DFT results

Compound  Space group  Functional  Result
Pt$_3$Co$_4$Fe  Immm, No. 71  r²SCAN  mean Fe Bader volume 9.7 Å³; mean Co Bader volume 10.4 Å³; mean Pt Bader volume 17.2 Å³
ErLaTe$_3$  Cmcm, No. 63  r2SCAN+rVV10  mean La Bader volume 23.5 Å³; mean Er Bader volume 16.7 Å³; mean Te Bader volume 41.7 Å³
SrBeAs2  Fmm2  r²SCAN  mean Sr Bader volume 18.9 Å³; mean Be Bader volume 2.9 Å³; mean As Bader volume 31.2 Å³
NaMg2IO6  Pnnm  r²SCAN  mean Na Bader volume 8.3 Å³; mean Mg Bader volume 4.9 Å³; mean I Bader volume 8.2 Å³; mean O Bader volume 14.7 Å³